Computed values

Task: estimate the r2SCAN+rVV10 result for a surface Pt atom (bonded to O and 9 Pt, and to C of the adsorbate; 0.8 Å below the adsorbate-free surface's top heavy atom) beside the adsorbed product of the step RuCp2 → Ru(C5H5)* + C5H5* on Pt(111) surface with a 1/4 ML (2×2) oxygen overlayer in fcc hollow sites (coverage 0.94 per nm²) (remark: the program warned about the relaxation's electronic state; the product may have lower forms).
Answer: interatomic distance between bonded Pt and O atoms 2.06 Å, length of the shortest platinum–platinum bond 2.60 Å, longest Pt–Pt bond length 3.10 Å and distance from surface Pt to the bonded C atom of the adsorbate 2.17 Å